First-principles data

ωB97M-V/C-PCM//B3LYP-D4 predicts that the aqueous cleavage of the Sn-O bond of Sn(CH3)(OH)2-OSn(OH)2CH3 (a cluster model of a tin-oxo resist) by H2O2 (keeping its O-O bond) (microsolvated by 3 extra waters, 1 mol/L etchant, metal binds the entering ligand first) (remark: this method missed its lab check; the change with temperature is unreliable; the metal has fewer neighbors than in many solids, so may react far more easily than its film; the metal may hold too few waters; ωB97M-V's barriers on metals are below measured ones; forms with a further bridge, which can be much lower, were left out) has a log10 of the pseudo-first-order Eyring rate constant per bond in s⁻¹ at 80 °C and 1 mol/L etchant of 7.4.

ωB97M-V//r²SCAN+rVV10 predicts that the reaction O-SiH2(NEt2)* → O-SiH2(NHEt)* + CH2=CH2 (alkene elimination; following O-H* + SiH2(NEt2)2 → O-SiH2(NEt2)* + HNEt2; the grafted Si is bonded to one O of the surface) on amorphous SiO2 with 4.1×10¹⁴ OH/cm² (1.45 nm² simulation cell) (remark: not checked against measurements; one patch of a glass that a learned potential made) has an energy barrier of 2.26 eV and an activation energy of the reverse reaction starting from the adsorbed products of 1.43 eV.

RPBE gives RhSi (space group Pnma) (remark: not checked against measurements) a ballistic conductance per unit area across the (001) plane of 0.228 ×10¹⁵ S/m², a ballistic conductance per unit area across the (100) plane of 0.115 ×10¹⁵ S/m², a ballistic conductance per unit area across the (010) plane of 0.363 ×10¹⁵ S/m², a ballistic conductance per unit area across the (110) plane of 0.321 ×10¹⁵ S/m², a ballistic conductance per unit area across the (101) plane of 0.173 ×10¹⁵ S/m² and a ballistic conductance per unit area across the (011) plane of 0.345 ×10¹⁵ S/m².

LAK on r²SCAN geometries predicts that an O atom (bonded to 2 In and 1 Ga; 3.16 Å from the defect) at an O vacancy holding one H (charge +1; as H on metal; the missing O was bonded to 2 In and 1 Ga; nearest metals In at 2.0 Å, In at 2.2 Å, Ga at 2.9 Å, Ga at 3.1 Å and Zn at 3.2 Å) in low-density a-InGaZnO4 (ρ = 5.53 g/cm³) (remark: such values missed their lab check; a learned potential made the glass) has a nuclear quadrupole coupling constant C_Q of ¹⁷O of 5.15 MHz.